Simulation summary

Ge<sub>2</sub>Rh<sub>4</sub>V (space group R-3m) by r2SCAN => occupation n_3d per V atom 3.7, centre of gravity of the occupied V 3d states with respect to the Fermi energy -2.61 eV, occupation n_4d per Rh atom 8.4, centre of gravity of the occupied Rh 4d states with respect to the Fermi energy -3.16 eV, occupation n_4s per Ge atom 1.4, centre of gravity of the occupied Ge 4s states with respect to the Fermi energy -9.90 eV
AmO<sub>9</sub>Si<sub>3</sub>Ti (space group P-6c2) by r2SCAN+U => ω<sub>p</sub> 0.35 eV, root mean square (RMS) electron velocity on the Fermi surface 0.45 ×10⁵ m/s, figure of merit ρ<sub>0λ</sub> 205 ×10⁻¹⁶ Ω m², lowest free-carrier plasma energy 0.24 eV, max. plasma freq. 0.51 eV, ρ<sub>0λ</sub> along the best axis 97.6 ×10⁻¹⁶ Ω m²
Br<sub>6</sub>Cs<sub>2</sub>LiNp (space group Fm-3m) by r2SCAN+rVV10 => formation enthalpy -1.98 eV atom⁻¹
Fe<sub>3</sub>MgNi<sub>2</sub>O<sub>24</sub>P<sub>6</sub>Sb (space group P1) by HSE06 => magnitude of the largest Fe magnetic moment within atomic spheres 4.05 μB, magnitude of the largest Ni magnetic moment within atomic spheres 1.76 μB
F<sub>6</sub>Mn<sub>4</sub>O (space group P6<sub>3</sub>mc) by r2SCAN+U => formation enthalpy -2.72 eV atom⁻¹
BNZr<sub>2</sub> (space group Cmcm) by r2SCAN => bulk modulus B 211 GPa
Ge<sub>2</sub>Mo (space group P6<sub>2</sub>22) by r2SCAN => CIE 1976 lightness 80, CIELAB a* (+ red, − green) -2, CIELAB b* 3, chroma (C*<sub>ab</sub>) 4
BiCSc<sub>2</sub> (space group R-3m) by r2SCAN => Fermi-level DOS projected onto Sc 3d orbitals (per eV per Sc atom) 0.41, Fermi-level DOS projected onto C 2p orbitals (per eV per C atom) 0.015, Fermi-level DOS projected onto Bi 6s orbitals (per eV per Bi atom) 0.011, Fermi-level DOS projected onto Bi 6p orbitals (per eV per Bi atom) 0.23